formula  symmetry  method  mean distance from the Ta site to its 5 nearest neighbours [Å]
Ta2MgS6  C2/m, monoclinic  DFT (PBEsol)  2.366